1. HfFeCo4 (F-43m): r2SCAN K0 190 GPa
2. Ti5Tl (Cmmm): r2SCAN K0 109 GPa
3. Sr3Cu2Si3 (Cmcm): r2SCAN K0 55 GPa
4. PrGeO (R-3m): r2SCAN K0 97 GPa
5. Ho4MgS7 (C2/m): r2SCAN+rVV10 K0 79 GPa
6. Fe7Al3 (C2/m): r2SCAN+rVV10 K0 154 GPa
7. ZrVN (P4/nmm): r2SCAN K0 233 GPa
8. Sc4GeTe3 (P2/c): r2SCAN K0 67 GPa
9. Co7Ge (Pmm2): r2SCAN K0 206 GPa
10. Mg2PtGa (P63/mmc): r2SCAN K0 97 GPa
11. PbTi2O6 (C2/m): r2SCAN K0 160 GPa
12. Cu2FeGeS4 (I-42m): r2SCAN K0 83 GPa
13. MgRu2O6 (P42/mnm): r2SCAN K0 203 GPa
14. Ba4ZrO6 (R-3c): r2SCAN K0 83 GPa
15. Ni3Zn5 (Cmmm): r2SCAN K0 148 GPa
16. Sc3RuC4 (Immm): r2SCAN K0 193 GPa
17. MoFeSi (Pnma): r2SCAN K0 207 GPa
18. zircon-type LuCrO4: r2SCAN+U K0 149 GPa
19. NbPt6Ga (P4/mmm): r2SCAN K0 249 GPa
20. Cu4CdZnSn2S8 (P-42m): r2SCAN K0 74 GPa
21. Ba2Ca(BO3)2 (C2/m): r2SCAN K0 86 GPa
22. Co3Se8 (R-3): r2SCAN K0 81 GPa
23. RbV4O10 (C2/m): r2SCAN K0 67 GPa
24. Ca4MgZn(AsO4)4·4H2O (P-1): r2SCAN K0 86 GPa